1. hexagonal Ag5Zn [P-62m]: r2SCAN meta-GGA spectral width of the indefinite-permittivity range 0.00 eV
2. hexagonal NiCu3 [P63/mmc]: r2SCAN meta-GGA spectral width of the indefinite-permittivity range 0.00 eV
3. CmRhIr [Imma]: r2SCAN meta-GGA spectral width of the indefinite-permittivity range 0.00 eV